Computed values

RPBE gives Ti segregated to the coincidence interface between Cu(111) and Mo(110) (solute coverage 1 atom per 1.11 nm², 10:8 coincidence cell, 5.3° rotation, Mo strained 0.3% and -1.7%) (remark: the same calculation in r2SCAN missed its lab check; an idealized interface, with no sites tried inside the Mo; the conductor would break within itself first) a Rice-Wang embrittlement energy per solute atom, signed negative for embrittlers and positive for cohesion enhancers, solute ending up on the Mo fracture surface of 0.72 eV.
DD-PBE0 on HSE06 geometries predicts that Ca_Al–H_i in α-Al2O3 in R-3c (defect charge +1, electron spin 1/2, point symmetry ~C1) has a summed spin population Σρ(Al) of -0.02 electrons, a summed spin population Σρ(Ca) of 0.01 electrons, a summed spin population Σρ(H) of 0.00 electrons and a summed spin population Σρ(O) of 1.00 electrons.
HSE06 ΔSCF on r2SCAN+rVV10 geometries gives a C atom (in C6H17HfN2O; bonded to 2 H, N and C; one of 2 alike) of the adsorbed product of the step O-Hf(NEtMe)3* + H2O → O-Hf(NEtMe)2(OH)* + HNEtMe (earlier: Hf(NEtMe)4 binds at O-H and loses NEtMe as HNEtMe) on hydroxylated hexagonal La2O3(0001) surface at a coverage of 10.0 OH nm⁻² (surface concentration Γ = 0.83 nm⁻²) (remark: not checked against measurements; one of several forms of this termination; the surface is metastable, as it has a lower form; the product may have lower forms; a little less sure, as it converged slowly) a XPS chemical shift of C 1s vs. C bonded to 2 H, N and C in Hf(NEtMe)4(g) of -1.46 eV.
DD-PBE0 on HSE06 geometries gives La_Zr–H_i in O4 Si1 Zr1 in I41/amd (charge +1, spin 1/2, about C1 symmetry, nucleus: O with 1 Si at 1.60 Å, 1 Zr at 2.19 Å and 1 La at 2.40 Å, 2.6 Å from the atom with the most spin) (remark: this charge is never the stable one) an isotropic ¹⁷O HFCC of -1.46 MHz, a ¹⁷O anisotropic HFCC A_aniso (A∥ = A_iso + 2A_aniso) of -6.20 MHz, a ¹⁷O quadrupolar coupling constant CQ of -3.84 MHz and a spin-up minus spin-down electron count in the atom's Voronoi cell of 0.033 electrons.
DFT-r2SCAN gives an O atom (bonded to 2 Ga and 1 Zn; 3.24 Å from the defect) at an O vacancy (charge 0; the missing O was bonded to 2 Ga and 1 Zn; nearest metals Ga at 1.4 Å, Ga at 1.5 Å, Zn at 2.1 Å, Zn at 3.1 Å and Ga at 3.1 Å) in a-GaZnO (Ga:Zn = 2:1) (remark: such values missed their lab check; a learned potential made the glass) a ¹⁷O quadrupolar coupling constant C_Q of 5.22 MHz and an EFG asymmetry parameter η of 0.78.
r2SCAN with spin–orbit coupling predicts that C4 Os1 Sc3 in Immm (remark: not checked against measurements; the lattice has imaginary phonons at 295 K in one or more functionals) has a Fermi surface area (both spin channels included) of 16.4 Å⁻², an average Fermi velocity of 4.20 ×10⁵ m/s and a density of states at the Fermi level of 0.332 states/(eV atom).
ωB97M-V/SMD//B3LYP-D4 with 12 explicit outer waters and a learned potential's vibrations predicts that the aqueous conversion of [Sc(C3H3O4)(H2O)5]²⁺ (pentagonal bipyramidal, singlet, ligand bound by 2 carboxyl O, protonated at carboxyl O) to [Sc(C3H3O4)(H2O)6]²⁺ (capped octahedral, singlet, ligand bound by 1 carboxyl O, protonated at carboxyl O) (balanced by liquid water; ligand, in any protonation state: malonate) (remark: not checked against measurements; unsure by about 10 kJ/mol) has a ΔG⦵ at 25 °C of 22.0 kJ mol⁻¹.
rev-vdW-DF2 gives the surface reaction Rh(CH2CHCH2)3_ads → Rh(CH2CHCH2)2(CH2CHCH)_ads + H_ads on Rh(111) with 1.9 × 10¹⁴ cm⁻² of preadsorbed CH2CHCH2 (surface cell area 1.57 nm²) (remark: this method missed its lab check on clean surfaces' barriers; the barrier may be far too high, as the path may not begin at the reactant's lowest pose; the clean surface was searched harder than the layer) a transition-state destabilization relative to the clean surface, both energies referenced to the gas (positive = less stable) of 0.17 eV.